Simulation summary

compound; space group; functional; remark; formation energy [eV per atom]; measured
MnRh2Cd4; P4/mmm; MACE-MPA-0 (machine-learned potential); -; 0.0; -
C₂H₈Cl₂N₄O₂Zn; P1̄; r²SCAN+D3(BJ); -; -0.7; -
TiMoNiAl₅; P2; DFT (r2SCAN); -; -0.4; -
CuMoSe₃Te; Pm; hybrid DFT (HSE06); doubtful: it includes the strain energy of another functional's geometry; -0.1; -
Sc₃Ag₃ReSe₈; R3̄m; DFT (LDA); doubtful: it includes the strain energy of another functional's geometry; -0.7; -
Mg2Zn4SeTe5; P3m1; vdW-DF-C09; -; -0.5; -
Cr₂HfZr₂S₈; C2/m; DFT (r2SCAN); doubtful; -1.5; -
InGa₂NSb₂; Cm; DFT-PBEsol; -; 0.0; -
Zn6NAsBi2; Fm-3m; vdW-DF2; -; 0.3; -
YIrAl6; P4/mmm; DFT-PBEsol; -; -0.5; -
Ti3MoCo4; R-3m; hybrid DFT (HSE06); doubtful: it includes the strain energy of another functional's geometry; -0.4; -
sodium bifluoride; R3̄m; hybrid DFT (HSE06); -; -2.3; formation enthalpy -915.1 kJ/mol, or -2.371 eV/atom (298 K)
CaLaGa4; F-43m; hybrid DFT (HSE06); -; -0.5; -
PbBi3Fe3TiO12; R3; DFT-PBEsol; doubtful; -1.5; -
Zr₄B₃C; Pm3̄m; RPA@r²SCAN; -; -0.5; -
Ag₇AuAl₂Sb; Cm; rMS-RPBEl; doubtful: it includes the strain energy of another functional's geometry; -0.1; -